DFT results

* Ti2RuNiAs2 (I-42d): r²SCAN volume per atom 16 Å^3/atom
* Rh2Co3 (I4/mmm), P = 4 GPa: GGA-PBEsol volume per atom 12 Å^3/atom
* PdSnTeSe3 (P21), +2% uniaxial strain along [010]: PET-MAD-S 1.6 (machine-learned potential) volume per atom 27 Å^3/atom
* InSe (P6_3mc): r²SCAN+D3(BJ) volume per atom 30 Å^3/atom
* LiRhNiGa (F-43m): r²SCAN volume per atom 12 Å^3/atom
* Kr (P63/mmc): MACE-MPA-0+D3(BJ) (machine-learned potential) volume per atom 50 Å^3/atom
* Cu10AlIn (P-62m), biaxial ε∥ = -1%, (0001) plane: GGA-PBEsol volume per atom 12 Å^3/atom
* Y2Se3 (R-3): SevenNet-l3i5 (machine-learned potential) volume per atom 30 Å^3/atom
* TaMoCo4Al2 (P4/mmm), biaxial ε∥ = -0.75%, (001) plane: EAM (force field) volume per atom 14 Å^3/atom
* Zn3V2O8 (R-3m): HSE volume per atom 11 Å^3/atom
* VRe7 (P4/mmm): HSE volume per atom 14 Å^3/atom
* Pd2TeSeS2 (P1), biaxial ε∥ = -1%, (001) plane: r²SCAN volume per atom 23 Å^3/atom